Calculated properties

With MS-PBEl, we obtain for the La-Y-Sn compound LaY$_2$Sn (space group P4mm) (remark: doubtful: it includes the strain energy of another functional's geometry) a ΔE$_f$ of -0.39 eV atom⁻¹. With DFT (PBEsol), we obtain for As$_3$GeMg$_2$PPb (space group P1) a ΔE$_f$ of -0.17 eV atom⁻¹. With DFT (PBEsol), we obtain for Ba2Y2AsP (space group Imma) a ΔE$_f$ of -0.89 eV atom⁻¹. Calculations on SnGe4Pb7 (space group P3m1) with AM05+SOC yield a ΔE$_f$ of 0.19 eV atom⁻¹. With DFT (r2SCAN), we obtain for Ca4AsSe2Cl (space group I4/mmm) a ΔE$_f$ of -2.14 eV atom⁻¹. Calculations on NbRuSi (niobium ruthenium silicide) (space group P4/nmm) with TPSS yield a ΔE$_f$ of -0.57 eV atom⁻¹. Calculations on CuAl$_2$Se$_4$ (copper aluminum selenide) (space group P-42m) with DFT (r2SCAN) yield a ΔE$_f$ of -0.75 eV atom⁻¹. With DFT (PBEsol), we obtain for CaBi$_2$TiO$_6$ (calcium bismuth titanium oxide) (space group R3) a ΔE$_f$ of -2.20 eV atom⁻¹. Calculations on the La-Au compound LaAu$_5$ (space group P4/mmm) with MS2 yield a ΔE$_f$ of -0.30 eV atom⁻¹. With DFT (LDA), we obtain for the Ca-Co compound Ca$_4$Co (space group Pm-3m) a ΔE$_f$ of 0.12 eV atom⁻¹. With MACE-MPA-0 (machine-learned potential), we obtain for CsRbAu$_2$O$_4$ (cesium rubidium gold oxide) (space group Amm2) a ΔE$_f$ of -0.93 eV atom⁻¹. With DFT (PBEsol), we obtain for CuCdAlSe$_3$ (copper cadmium aluminum selenide) (space group Cm) a ΔE$_f$ of -0.57 eV atom⁻¹.